Calculated properties

1. YSc2InN4 (R-3m, rhombohedral), -2.4% uniaxial strain along [0001]: DFT (PBEsol) mean transverse normal strain 0.532 %
2. SrAgSF (P4/nmm, tetragonal), -3.6% uniaxial strain along [001]: DFT (PBEsol) mean transverse normal strain 1.175 %
3. LiNO3 (R-3c, rhombohedral), +0.5% uniaxial strain along [11-20]: DFT (PBEsol) mean transverse normal strain -0.108 %
4. Cu3V2Sb4 (P63/mmc, hexagonal), -2.25% uniaxial strain along [1-100]: DFT (r2SCAN) mean transverse normal strain 0.621 %
5. LaYLu2O6 (Pm, monoclinic), +1% uniaxial strain along [100]: DFT (r2SCAN) mean transverse normal strain -0.269 %
6. NiCuIn3 (P3m1), -1.5% uniaxial strain along [1-100]: DFT (PBEsol) mean transverse normal strain 0.479 %
7. GeSb2S4 (R3m), +1.5% uniaxial strain along [11-20]: rev-vdW-DF2 mean transverse normal strain -0.515 %
8. wurtzite InN (P63mc, hexagonal), -1.5% uniaxial strain along [0001]: DFT (PBEsol) mean transverse normal strain 0.432 %
9. tetragonal CsAuCl3 perovskite, +1.6% uniaxial strain along [001]: DFT (PBEsol) mean transverse normal strain -0.146 %
10. InGa3P4 (R3m, rhombohedral), +2.4% uniaxial strain along [1-100]: DFT (PBE) mean transverse normal strain -0.521 %
11. Hg8S5Se3 (P3m1), +0.8% uniaxial strain along [0001]: DFT (PBEsol) mean transverse normal strain -0.258 %
12. WMo2VS8 (P3m1, trigonal), +3% uniaxial strain along [11-20]: PBE+D3(BJ) mean transverse normal strain -0.562 %
13. ilmenite-type MnGeO3, -2% uniaxial strain along [0001]: DFT (PBEsol) mean transverse normal strain 0.518 %
14. γ-CuBr, +2% uniaxial strain along [111]: DFT (PBEsol) (remark: doubtful) mean transverse normal strain -0.558 %
15. HfSnSi2O8 (I-4m2, tetragonal), -1.5% uniaxial strain along [001]: DFT (PBEsol) mean transverse normal strain 0.499 %
16. Sn3Si2Ge5 (R3m), +0.8% uniaxial strain along [0001]: DFT (PBE) mean transverse normal strain -0.144 %
17. Ga2AlAs2Sb (P3m1, trigonal), +0.5% uniaxial strain along [11-20]: DFT (r2SCAN) mean transverse normal strain -0.112 %
18. BaMnSb2 (I4/mmm, tetragonal), +0.5% uniaxial strain along [110]: DFT (PBEsol) mean transverse normal strain -0.140 %
19. CdZnO2 (P3m1), -0.75% uniaxial strain along [0001]: DFT (PBEsol) mean transverse normal strain 0.322 %
20. Mg2Zn3S4Se (R3m, rhombohedral), +3% uniaxial strain along [11-20]: DFT (PBE) mean transverse normal strain -0.914 %
21. SnMoS4 (P-6m2, hexagonal), +3% uniaxial strain along [0001]: PBE+D3(BJ) mean transverse normal strain -0.087 %
22. GaAl2N3 (P3m1), +3% uniaxial strain along [0001]: DFT (PBEsol) mean transverse normal strain -0.442 %
23. h-BN (P63/mmc), -2% uniaxial strain along [11-20]: rev-vdW-DF2 mean transverse normal strain 0.170 %
24. Li2FeNi3O8 (R-3m), -1.5% uniaxial strain along [0001]: DFT (PBEsol) (remark: doubtful) mean transverse normal strain 0.419 %
25. Cu2Cd (P63/mmc, hexagonal), -1% uniaxial strain along [11-20]: DFT (PBEsol) mean transverse normal strain 0.380 %
26. CePbGa2O6 (R32, rhombohedral), -0.75% uniaxial strain along [0001]: DFT (PBE) mean transverse normal strain 0.158 %
27. layered LiTiO2 (R-3m), +0.8% uniaxial strain along [1-100]: DFT (PBEsol) mean transverse normal strain -0.168 %
28. NbRuB (P-62m, hexagonal), -3% uniaxial strain along [11-20]: DFT (PBE) mean transverse normal strain 1.041 %
29. WC-type MoN (P-6m2), +2% uniaxial strain along [1-100]: DFT (PBEsol) mean transverse normal strain -0.434 %
30. InGa5Sc2N8 (P-42m, tetragonal), -1% uniaxial strain along [001]: DFT (PBEsol) mean transverse normal strain 0.396 %
31. LaRu3SiSb (P-6m2, hexagonal), +0.8% uniaxial strain along [1-100]: DFT (PBEsol) mean transverse normal strain -0.232 %
32. Zr3Si3N8 (R3), -1% uniaxial strain along [0001]: DFT (PBE) mean transverse normal strain 0.306 %